HSE06 on r2SCAN geometries predicts that an In atom (neighbours O at 2.07, 2.08, 2.13, 2.17 and 2.23 Å; nearest metal In at 3.24 Å; 4.49 Å from the defect) at an O vacancy (charge +1; the missing O was bonded to 2 In and 1 Ga; nearest metals Ga at 1.8 Å, In at 2.3 Å, In at 2.4 Å, Ga at 3.2 Å and In at 3.4 Å) in underdense amorphous InGaZnO₄ of density 5.24 g/cm³ (remark: a learned potential made the glass; this form is never the stable one in HSE06) has a site-projected s spin magnetisation (PAW sphere) of 0.003 electrons, an atomic p spin population (PAW sphere) of 0.001 electrons and a d-projected spin population within the atomic PAW sphere of 0.000 electrons.